## NiSi [Fm-3m]
TPSS results
electronic density of states near the Fermi level (within about 0.2 eV): 0.582 states/eV per atom
average band velocity magnitude at EF: 8.170 10⁵ m/s

## InGaTe3 [C2/m, monoclinic]
DFT-PBE results
remark: doubtful
electronic density of states near the Fermi level (within about 0.2 eV): 0.193 states/eV per atom

## Pt2Al3 [P-3m1], at 15 GPa
DFT-r2SCAN results
electronic density of states near the Fermi level (within about 0.2 eV): 0.155 states/eV per atom
melting temperature: 1848 K
experimental value: Pt2Al3 (P-3m1) at ambient pressure: melting point 1527 °C

## PbCdTe2 [R-3m, rhombohedral], +1.5% (0001) biaxial strain, out-of-plane dimension fixed
DFT-PBEsol results
remark: doubtful
electronic density of states near the Fermi level (within about 0.2 eV): 0.113 states/eV per atom